Se5Te (space group P2)
functional: PBE+D3(BJ)
energy relative to the C2 order with 33% unlike pairs: -6.783 meV/atom